crystal	case	functional	remark	result
amorphous In-Ga-Zn oxide (In:Ga:Zn = 2:3:1)	O atom (bonded to 1 In and 2 Ga at 1.84 to 2.08 Å), defect-free, quenched sample 7	r2SCAN with semicore states	such values missed their lab check; a learned potential made the glass	¹⁷O quadrupole coupling C_Q (eQV_zz/h) 5.23 MHz
amorphous In-Ga mixed oxide with a molar In-to-Ga ratio of 3:1	O atom (bonded to 4 In; 3.04 Å from the defect) at an O vacancy with one H 2.3 Å away (charge -1; as H on metal; the missing O was bonded to 4 In; the metals nearest to the vacant site are Ga at 1.6 Å, In at 2.2 Å, In at 2.3 Å, In at 2.6 Å and In at 3.7 Å)	HSE06 on r2SCAN geometries	such values missed their lab check; a learned potential made the glass; it may ionize in a larger cell; metals trap two of the electrons, and in HSE06 such forms are almost never as stable as charge +1	¹⁷O quadrupole coupling C_Q (eQV_zz/h) 1.66 MHz
amorphous Ga-Zn mixed oxide with a molar Ga-to-Zn ratio of 5:1	O atom (bonded to 3 Ga; 2.93 Å from the defect) at an O vacancy (charge +2; the missing O was bonded to 3 Ga; nearest metals Ga at 1.9 Å, Ga at 2.2 Å, Ga at 2.3 Å, Ga at 3.0 Å and Ga at 3.5 Å)	HSE06 on r2SCAN geometries	such values missed their lab check; a learned potential made the glass	¹⁷O quadrupole coupling C_Q (eQV_zz/h) 5.27 MHz
amorphous InGaZnO_x (In/Ga/Zn molar ratio 2/1/3)	O atom (bonded to 1 In, 1 Ga and 2 Zn; 2.65 Å from the defect) at an O vacancy with one H 3.6 Å away (charge -1; as H on metal; the missing O was bonded to 1 In, 2 Ga and 1 Zn; the metals nearest to the vacant site are Ga at 1.3 Å, In at 1.7 Å, Zn at 2.7 Å, Ga at 3.1 Å and Zn at 3.3 Å)	LAK on r2SCAN geometries	such values missed their lab check; a learned potential made the glass; metals trap two of the electrons, and in HSE06 such forms are almost never as stable as charge +1; the sign means little, as η is near 1	¹⁷O quadrupole coupling C_Q (eQV_zz/h) -3.07 MHz
amorphous In-Ga mixed oxide with a molar In-to-Ga ratio of 1:1	O atom (bonded to 2 In and 1 Ga; 3.79 Å from the defect) at interstitial H (charge +1; as a hydroxyl; nearest metals In at 2.5 Å, Ga at 2.5 Å, Ga at 2.7 Å, Ga at 3.1 Å and Ga at 3.1 Å)	r2SCAN	such values missed their lab check; a learned potential made the glass; includes a lasting rearrangement of the glass	¹⁷O quadrupole coupling C_Q (eQV_zz/h) 4.82 MHz; asymmetry parameter η of the electric field gradient tensor 0.62